Computed values

Within r²SCAN+D4, the (110) surface of LiHTe (Pmc2_1, orthorhombic) (slab thickness = 3.7 Å) is found to have an electron affinity (EA) of 1.81 eV.

Within HISS, a two-dimensional crystal of NiCl2 (P6_3mc, hexagonal) (number of layers: 1) is found to have an electron affinity (EA) of 3.66 eV.

A two-dimensional crystal of Hf2ZrSnS8 (Pm, monoclinic) (number of layers: 1) was studied in r²SCAN+D3(BJ), where its electron affinity (EA) equals 5.58 eV.

Within r2SCAN meta-GGA, the (100) surface of BeHg3Te4 (I-42m) (9.4 Å film) is found to have an electron affinity (EA) of 4.77 eV.

The (010) surface of CdHg2S3 (Cc, monoclinic) (slab thickness = 18.6 Å) was studied in GGA-PBEsol, where its electron affinity (EA) equals 5.11 eV.

The (010) surface of Rb2Cd2OSe2 (C2/m) (10.6 Å film) was studied in MS0, where its electron affinity (EA) equals 2.74 eV.

Within HSE06 hybrid DFT, the (010) surface of MgVO3 (Cmcm) (15.2 Å film) is found to have an electron affinity (EA) of 3.07 eV.

Within N12, the (11-20) surface of ordered In0.25Al0.75P0.25As0.75 (P3m1, trigonal) (slab thickness = 10.1 Å) is found to have an electron affinity (EA) of 3.55 eV.

Within HSE06 hybrid DFT, the (010) surface of V2Ti2O7 (P-1, triclinic) (slab thickness = 10.0 Å) is found to have an electron affinity (EA) of 4.71 eV.

Within DFT-LDA, the (001) surface of SC16 GaAs (Pa-3) (6.9 Å film) is found to have an electron affinity (EA) of 4.22 eV. When GaAs (F-43m) is measured, the electron affinity is 4.07 eV (p-type).

Within GGA-PBEsol, the (110) surface of ZrSnS4 (Imma, orthorhombic) (slab thickness = 10.3 Å) is found to have an electron affinity (EA) of 5.10 eV.

Within GGA-PBEsol, the (010) surface of K2PbSeTe (P2_1/m, monoclinic) (slab thickness = 9.0 Å) is found to have an electron affinity (EA) of 2.04 eV.

The (0001) surface of CaO (P6_3/mmc, hexagonal) (slab thickness = 9.5 Å) was studied in GGA-PBEsol, where its electron affinity (EA) equals 1.29 eV. In the lab, CaO (Fm-3m) shows an electron affinity of 0.8 eV (approximate).

The (10-10) surface of wurtzite LiBr (P63mc) (14.3 Å film) was studied in HSE06 hybrid DFT, where its electron affinity (EA) equals 1.85 eV.

The (010) surface of ordered Hg0.2Zn0.8Se0.2Te0.8 (Cm, monoclinic) (slab thickness = 8.6 Å) was studied in HSE06 hybrid DFT, where its electron affinity (EA) equals 3.45 eV.

The (100) surface of ordered RbCl0.8I0.2 (C2/m, monoclinic) (slab thickness = 20.5 Å) was studied in LAK, where its electron affinity (EA) equals 0.78 eV.

Within GGA-PBEsol, the (001) surface of CsTlF2 (C2/m, monoclinic) (slab thickness = 5.4 Å) is found to have an electron affinity (EA) of 1.70 eV.

Within GGA-PBEsol, the (100) surface of ordered In0.4Ga0.6As0.8Sb0.2 (I-4m2, tetragonal) (slab thickness = 8.4 Å) is found to have an electron affinity (EA) of 3.98 eV.

Within r2SCAN meta-GGA, the (010) surface of CuInSTe (Cc, monoclinic) (slab thickness = 4.1 Å) is found to have an electron affinity (EA) of 3.64 eV.

Within HLE16, a sheet of Sn2SSe3 (Cm) (1 layer) (remark: doubtful) is found to have an electron affinity (EA) of 6.24 eV.

Within HSE06 hybrid DFT, the (010) surface of ordered Cd0.2Hg0.4Zn0.4Te (R3m, rhombohedral) (slab thickness = 8.9 Å) is found to have an electron affinity (EA) of 3.74 eV.

Within r2SCAN meta-GGA, the (100) surface of NaLi2AgI4 (I-42m) (13.2 Å film) is found to have an electron affinity (EA) of 3.06 eV.

Within HSEsol, the (110) surface of InBN2 (I-42d, tetragonal) (slab thickness = 4.8 Å) is found to have an electron affinity (EA) of 3.79 eV.

Within HSE06 hybrid DFT, the (001) surface of YS2 (P2_1/c, monoclinic) (slab thickness = 15.4 Å) is found to have an electron affinity (EA) of 3.70 eV.